Computed values

Within DFT (PBEsol), neutral O_i in CsMnO6At (space group P312, no. 149) (27 atoms/cell) (remark: doubtful: the cell isn't fully relaxed) is found to have a net spin moment of the cell of 10.39 μB and a largest spin moment on one atom of 2.354 μB.
Within rVV10, P_Ge in La2GeI2 (space group R-3m, no. 166) (site fraction 1/7) (remark: doubtful) is found to have a net spin moment of the cell of 0.442 μB and a largest spin moment on one atom of 0.013 μB.